DFT results

According to r2SCAN on r2SCAN+rVV10 geometries, a surface Mo atom (bonded to H and 10 Mo; 0.1 Å above the adsorbate-free surface's top heavy atom) beside intact adsorbed acetylacetone (enol) on clean Mo(110) surface (surface coverage 0.89 nm⁻²) has a Bader charge of Mo (ground state) of 0.08 e and a Bader charge of Mo (with the core hole, counting its charge) of -0.35 e.